Computed values

At the transition-state theory on PBEsol with r²SCAN+rVV10's prefactor level, one Mn atom adsorbed on the Mo(110) slab with an applied equibiaxial tensile strain of 3% (remark: not checked against measurements) shows a Γ_hop per path in the easiest direction at 25 °C of 1.4e+07 s⁻¹, a Γ_hop per path in the easiest direction at 100 °C of 1.5e+08 s⁻¹, a Γ_hop per path in the easiest direction at 250 °C of 2.4e+09 s⁻¹ and a Γ_hop per path in the easiest direction at 400 °C of 1.1e+10 s⁻¹.